When a neutral Si-site vacancy (VSi) in K6Si2O7 (P21/c) (Si-rich) is calculated with DFT (r2SCAN), the defect formation energy is 12.07 eV.